Calculated properties

When C17H13ClN2O [P-1] is calculated with r²SCAN+rVV10 shifted to the HSE06 gap, the refractive index at 589 nm (at 50° from b) is 1.70, the refractive index at 589 nm (at 19° from c) is 1.96 and the refractive index at 589 nm (at 23° from a) is 2.13.

We ran r²SCAN+rVV10 shifted to the HSE06 gap on GeS [Imm2] and found that its refractive index at 589 nm (along a) is 3.16, its refractive index at 589 nm (along b) is 3.24 and its refractive index at 589 nm (along c) is 3.38. In the lab, GeS (Pnma) shows a refractive index of 3.267 (at 589 nm).

We ran r²SCAN+rVV10 shifted to the HSE06 gap on Zn3K2Cl8 [C2/m] and found that its refractive index at 589 nm (at 48° from c) is 1.67, its refractive index at 589 nm (along b) is 1.69 and its refractive index at 589 nm (at 23° from a) is 1.73.

We ran r²SCAN+U shifted to the HSE06 gap on FePO4·H2O [C2/c] and found that its refractive index at 589 nm (at 53° from c) is 1.72, its refractive index at 589 nm (along b) is 1.82 and its refractive index at 589 nm (at 28° from a) is 1.95.